Calculated properties

half-monolayer (2×1) phase of O in triply coordinated sites on W(110), surface W atom (bonded to 2 O and 10 W, and to Cl of the adsorbate; 1.1 Å below the adsorbate-free surface's top heavy atom; one of 2 alike) beside the adsorbed product of the step HfCl4 → HfCl3* + Cl*, coverage 0.88 per nm²
functional: r²SCAN on r²SCAN+rVV10 geometries
remark: the product may have lower forms
net Bader charge of the tungsten atom in the ground state: 0.69 e
Bader charge on W in the core-hole state, including the charge of the hole: 0.15 e
difference between the highest and lowest initial-state W 4f7/2 shifts of like atoms: 0.18 eV